formula & symmetry & theory & mean distance from the Ni site to its 14 nearest neighbours [Å] \\
\hline
Al$_{5}$Co$_{2}$Ni$_{2}$Pt & #12 & PBEsol & 2.668 \\